First-principles data

- SnSi3C2Ge2 (#8), +2% strain along [001], no Poisson relaxation: GGA-PBEsol DOS near EF (about ±0.2 eV) 0.118 states/eV per atom, ΔE vs. the undeformed cell 4.245 meV/atom, uniaxial stress (tension positive) 4.127 GPa